First-principles data

monoclinic HfO2 (space group P21/c), Au on Hf's site, net spin 0 μB at charge +1 and 1 μB at charge 0, in a metastable form at charge 0 / DD-r2SCAN (remark: one charge is never the lowest (negative U); the host also self-traps holes; such values missed their lab check) / photoluminescence linewidth at 0 K for recombination of a valence-band hole with the defect in charge state 0: 0.56 eV
α-Al2O3 (space group R-3c), P on O's site, net spin 1 μB at charge +4 and 0 μB at charge +3 / DD-r2SCAN (remark: it has rearranged away from the named sites; an unsure charge correction; such values missed their lab check) / free-to-bound emission linewidth at 0 K (electron capture in charge state +4): 0.71 eV / photoluminescence linewidth at 0 K for recombination of a valence-band hole with the defect in charge state +3: 0.72 eV
alpha-quartz SiO₂ (space group #154), Hᵢ–C_O pair, net spin 1 μB at charge 0 and 0 μB at charge -1 / DD-r2SCAN (remark: such values missed their lab check) / free-to-bound emission linewidth at 0 K (electron capture in charge state 0): 0.68 eV / photoluminescence linewidth at 0 K for recombination of a valence-band hole with the defect in charge state -1: 0.70 eV
4H-SiC, Wᵢ center, net spin 1 μB at charge +3 and 0 μB at charge +2 / DFT-HSE06 (remark: such values missed their lab check) / free-to-bound emission linewidth at 0 K (electron capture in charge state +3): 0.34 eV